Computed values

DFT (r2SCAN) gives O_i point defect near the interface of a-Al2O3 on a-In3GaZn2O8 (2.4 Å inside amorphous In3GaZn2O8 from interface 1, 2×Ga + 1×O bonding in charge state +2, 2×Ga + 1×Zn in charge state -2) (remark: one site in one model; shallow levels aren't counted; the defect moves or rebonds away from this site; its depth differs with its charge) a stable charge with the Fermi level at the VBM of amorphous In3GaZn2O8 of 1 e and a stable charge with the Fermi level at the CBM of amorphous In3GaZn2O8 of -2 e.
HISS gives Cu replacing In near the interface of an amorphous HfO2 layer on amorphous In3GaZn2O8 (a-In3GaZn2O8 side, 0.6 Å from interface 2, site with 6 O nearest neighbors) (remark: one site in one model; shallow levels aren't counted; includes a wider rearrangement of the stack; a broken-symmetry spin state) a stable charge with the Fermi level at the VBM of amorphous In3GaZn2O8 of 2 e and a stable charge with the Fermi level at the CBM of amorphous In3GaZn2O8 of -1 e.